Calculated properties

PBEsol on rescaled r2SCAN geometries run on MoSi2 (I4/mmm), cleavage through a sheet of Hf on Mo sites in the (001) plane, C11b structure, 2.44 Hf per nm² or 1 per 4 primitive cells of the plane, neutral cell, cut between atomic planes 1.33 Å apart, with Si outermost on both sides (remark: not checked against measurements) finished: segregation energy per Hf atom from the bulk to the relaxed fracture surface (negative for an embrittler) = -1.37 eV, relative change in relaxed work of separation with respect to the pure crystal = -10.2 %, relaxed W_sep (total for the two surfaces) = 4.74 J m⁻²